Simulation summary

Formula, Case, Functional, Remark, Lu 4d core-level binding energy shift relative to substitutional Lu on the Hf site in charge state -1 [eV], "Initial-state component of the Lu 4d XPS chemical shift, referenced to lutetium substituting for hafnium in the -1 charge state [eV]", Lu 4d XPS shift due to final-state effects (referenced to lutetium substituting for hafnium in the -1 charge state) [eV]
monoclinic hafnia, "F_i–Lu_Hf pair, charge -2, atom: Lu with 7 O at 2.17 to 2.41 Å and 1 F at 2.44 Å, part of the defect", r2SCAN ΔSCF, "such values missed their lab check, which had only other elements", 0.11, 0.05, 0.06